Computed values

formula & space group & case & functional & remark & result \\
\hline
In₂Al₂SbAs₃ & P3m1 & - & WC & doubtful: the gap is so narrow that the bands may be crossed or inverted & calculated bandgap 0.03 eV \\
Hg₈S₆TeSe & Pm & - & WC & doubtful: it includes the strain energy of another functional's geometry & ΔEf -0.34 eV per atom \\
MoCd₆ & Fm-3m & - & PET-OMat-S (machine-learned potential) & - & longitudinal sound velocity vl (polycrystalline) 3.889 km s⁻¹; polycrystalline transverse sound velocity 2.187 km s⁻¹; θD from the mean sound velocity 258.1 K \\
Sr₂Mo₂CP₂ & C2/m & - & GGA-PBEsol & - & ΔEf -0.60 eV per atom \\
YbScRh₂Te₂ & P-4m2 & +0.5% biaxial strain in the (001) plane & PET-OMat-S (machine-learned potential) & - & average volume per atom 21.8 Å3/atom \\
Li₂Bi₂ZrO₄Se₂ & I4/mmm & - & LDA+U & - & electron effective mass 0.24 m0 \\
CaScCu2Ge2 & P-3m1 & - & MACE-MPA-0 (machine-learned potential) & without LO-TO splitting & ω_max(Γ) 220 1/cm \\
C₄H₁₂AuN₂O₆ & C2/c & - & vdW-DF-C09 & - & average volume per atom 8.2 Å3/atom \\